Simulation summary

We ran DFT-HSE06 on Cu₃AgRh₂ (No. 123) (remark: doubtful) and found that its minimum optical phonon frequency ω_min at the Γ point (imaginary modes negative) is 76.33 1/cm.